formula & space group & theory & calculated least direct gap [eV] & calculated band gap with spin-orbit coupling [eV] & calculated least direct gap with spin-orbit coupling [eV] \\
\hline
Na2ZnPt2O6 & C2/m, no. 12 & HSE & 3.82 & 3.62 & 3.82 \\